At the r2SCAN with HSE06 band edges level, the O self-interstitial in ilmenite-type lithium niobate shows an unpaired-spin count for q = +4 of 0.00, an unpaired-spin count for q = +3 of 1, an unpaired-spin count for q = +2 of 0.00, an unpaired-spin count for q = +1 of 1, an unpaired-spin count for q = 0 of 0.00 and an unpaired-spin count for q = -2 of 0.00.

According to r2SCAN with HSE06 band edges, Zr on Y's site in YVO4 [Cmcm] (remark: further charges may be stable) has an unpaired-spin count for q = +1 of 0.00 and an unpaired-spin count for q = 0 of 1.

According to r2SCAN with HSE06 band edges, Zr incorporated on the Lu sublattice in orthorhombic SrLuCuS3 [#63] (remark: further charges may be stable) has an unpaired-spin count for q = +1 of 0.00 and an unpaired-spin count for q = 0 of 1.

At the r2SCAN+rVV10 with HSE06 band edges level, the Zn self-interstitial in zinc telluride shows an unpaired-spin count for q = +2 of 0.00, an unpaired-spin count for q = +1 of 1 and an unpaired-spin count for q = 0 of 0.00.

At the r2SCAN with HSE06 band edges level, a Na vacancy in rhombohedral Na4CdU3N8 [#166] (site 9e at 0.5 0 0) shows an unpaired-spin count for q = +3 of 0.00, an unpaired-spin count for q = +2 of 1, an unpaired-spin count for q = +1 of 0.00 and an unpaired-spin count for q = -1 of 0.00.

At the r2SCAN with HSE06 band edges level, P incorporated on the Se sublattice in monoclinic CuAuSe4 [#11] (site 2e at 0.57 0.25 0.63) shows an unpaired-spin count for q = +1 of 0.00, an unpaired-spin count for q = 0 of 1 and an unpaired-spin count for q = -1 of 0.00.

According to r2SCAN with HSE06 band edges, Zr incorporated on the Sc sublattice in orthorhombic SrCuScSe2S [#63] (remark: further charges may be stable) has an unpaired-spin count for q = +1 of 0.00 and an unpaired-spin count for q = 0 of 1.

According to r2SCAN with HSE06 band edges, Si incorporated on the Al sublattice in monoclinic La2ScAlO6 [#14] (remark: further charges may be stable) has an unpaired-spin count for q = +1 of 0.00 and an unpaired-spin count for q = 0 of 1.

According to r2SCAN+rVV10 with HSE06 band edges, S on the Cd site in monoclinic Cd3Se2S [#9] (site 4a at 0.02 0.42 0.01) has an unpaired-spin count for q = +2 of 0.00, an unpaired-spin count for q = +1 of 1, an unpaired-spin count for q = 0 of 0.00, an unpaired-spin count for q = -1 of 1 and an unpaired-spin count for q = -2 of 0.00.

At the r2SCAN+rVV10 with HSE06 band edges level, Mg incorporated on the Y sublattice in orthorhombic yttrium(III) selenide [#70] (site 16g at 0.12 0.12 0.04) (remark: further charges may be stable) shows an unpaired-spin count for q = 0 of 1 and an unpaired-spin count for q = -1 of 0.00.

At the r2SCAN with HSE06 band edges level, Zr incorporated on the Sc sublattice in orthorhombic scandium molybdate (remark: further charges may be stable) shows an unpaired-spin count for q = +1 of 0.00 and an unpaired-spin count for q = 0 of 1.

According to r2SCAN+rVV10 with HSE06 band edges, Si incorporated on the Al sublattice in orthorhombic AuAlTe2 [#72] has an unpaired-spin count for q = +1 of 0.00 and an unpaired-spin count for q = 0 of 1.